## orthorhombic ordered GaP0.4As0.6 [No. 44]
mBEEF results
electron effective mass: 0.08 electron masses

## tetragonal ordered Mg0.5Cd0.25Zn0.25O [No. 121]
HSE results
remark: doubtful: it includes the strain energy of another functional's geometry
formation energy: -2.0 eV per atom

## rhombohedral GaAuS2 [No. 166], point defect O(S), sublattice concentration 1/14
GGA-PBEsol results
calculated widest gap near the Fermi level: 0.616 eV
calculated gap between filled and empty levels: 0.616 eV

## orthorhombic CuRhZrSi2 [No. 22]
AM05 results
density of states within about 0.4 eV of the Fermi level: 0.491 states/eV per atom

## monoclinic ordered MoSSe0.5Te0.5 [No. 12], atomically thin sheet, 3 monolayers
optB86b-vdW results
calculated smallest direct gap: 1.318 eV

## monoclinic In6N2P3As [No. 8], point defect V(In)⁰ (site 2 of 4), 36 atoms per supercell, pure elements as reference
SevenNet-l3i5 (machine-learned potential) results
formation energy: 1.3 eV

## YCu4Zn2 [I4/mmm]
GGA-PBEsol results
volume: 14 Å³ per atom

## orthorhombic SnPd7Ge2 [No. 69]
r²SCAN results
lattice constant a: 5.696 Å
lattice constant b: 5.698 Å
lattice constant c: 19.97 Å

## SrCr4Se8 [R-3m], Ta substituting for Cr (site 1 of 2), 1 in 8
HSE results
net spin moment of the cell: 19.62 μB
largest spin moment on one atom: 3.041 μB

## Ca4Cu3Al [Pmm2]
optB88-vdW results
density of states within about 0.4 eV of the Fermi level: 0.670 states/eV per atom

## monoclinic ordered AuAsSe0.5S0.5 [No. 7]
HSE06+D3 results
remark: doubtful: the cell and its end members may not have kept one structure
energy of mixing from AuAsS and AuAsSe in the Pca21 structure: 0.716 meV/atom

## orthorhombic ordered Si0.5Ge0.5O2 [No. 65], (010)-oriented surface, film 12.3 angstroms in thickness
GGA-PBEsol results
mean distance to the nearest neighbour: 1.797 Å
distance between the film's outermost nuclei: 11.63 Å
shortest distance between two atoms: 1.701 Å

## tetragonal PdPt3Hf2 [No. 99]
PET-MAD-S 1.6 (machine-learned potential) results
elastic constant C44: 69.74 GPa
Poisson's ratio (Hill average): 0.369

## tetragonal Co2HfSc [No. 123], (110)-oriented surface, film 6.6 angstroms in thickness
HISS results
remark: doubtful: it includes the strain energy of another functional's geometry
surface energy: 2.0 J/m²

## trigonal SrBa2S3 [No. 164]
r²SCAN results
hole mass (harmonic mean over directions): 0.610 m_e

## Ga7N2P3As2 [P1], neutral N interstitial, 28-atom cell
r²SCAN results
net spin moment of the cell: 1 μB
largest spin moment on one atom: 0.160 μB

## Zn2GeO4 [R-3], neutral Ge vacancy, 42-atom cell, from the pure elements
GGA-PBEsol results
formation energy: 9.4 eV

## orthorhombic Ga4AgSr2Ge3 [No. 21], point defect As(Ge) (4-fold site), sublattice concentration 1/9
r²SCAN results
substitution energy: -0.1 eV

## Ba4ZnCdAs2Sb2 [Cm]
vdW-DF3-opt2 results
remark: doubtful: it includes the strain energy of another functional's geometry
formation energy: -0.9 eV per atom

## tetragonal AlMo2Ti3 [No. 123]
optB88-vdW results
density of states within about 0.2 eV of the Fermi level: 1.008 states/eV per atom

## tetragonal FeRuLaP2 [No. 119], (100)-oriented surface, film 3.9 angstroms in thickness
PBEsol+SOC results
remark: doubtful: it includes the strain energy of another functional's geometry
surface energy: 1.8 J/m²

## TiSi2 [P3212], Sn substituting for Si, 1 in 18
HSE results
substitution energy: 1.4 eV

## trigonal Ba3Fe3Si2TaO14 [No. 150], point defect Si(i)⁰, 46 atoms per supercell, pure elements as reference
BEEF-vdW results
remark: not the ground state; doubtful: it includes the strain energy of another functional's geometry
formation energy: -2.2 eV

## orthorhombic Mn2YPN [No. 63], (100)-oriented surface, film 7.1 angstroms in thickness
GGA-PBEsol results
density of states within about 0.2 eV of the Fermi level: 0.773 states/eV per atom
spin polarisation near the Fermi level: -32.63 %
largest spin moment on one atom: 1.836 μB